At the HSE06 level, Ba2PtAs3 in Fmmm shows a theoretical band gap of 0.00 eV.
According to r2SCAN, CaGaO4B in Ccc2, orthorhombic has an electrons per atom (filled shells, Ga 4s) of 0.5, a band centre from the valence band top (filled shells, Ga 4s) of -5.42 eV, an electrons per atom (filled shells, Ga 4p) of 0.8, a band centre from the valence band top (filled shells, Ga 4p) of -3.29 eV, an electrons per atom (filled shells, B 2p) of 1.0 and a band centre from the valence band top (filled shells, B 2p) of -3.69 eV.
At the r2SCAN level, Ga12Hf3Sc in P4mm, tetragonal shows a mean Bader charge (Sc) of 1.39 e, a mean Bader charge (Hf) of 1.29 e and a mean Bader charge (Ga) of -0.44 e.
According to r2SCAN, OsPb2Tl2O6 in C2/m, monoclinic has an electrons per atom (filled shells, Tl 6s) of 1.7, a band centre from the Fermi level (filled shells, Tl 6s) of -4.91 eV, an electrons per atom (filled shells, Tl 6p) of 0.7, a band centre from the Fermi level (filled shells, Tl 6p) of -4.38 eV, an electrons per atom (filled shells, Pb 6s) of 1.7 and a band centre from the Fermi level (filled shells, Pb 6s) of -7.24 eV.